First-principles data

Task: estimate the r2SCAN+rVV10 result for a top Zr atom (originally bonded to 6 F) carrying 3 C2H5 (the surface has 3 F fewer) on β-ZrF4 (-111) facet (periodic surface cell, 1.80 nm² in area).
Answer: Bader charge on Zr 2.29 e, net Bader charge of all ligands -1.41 e, outward atomic displacement of Zr 1.55 Å, bond length from the Zr atom to its nearest bonded surface atom 2.24 Å and remaining surface coordination of the Zr atom, ligands excluded 3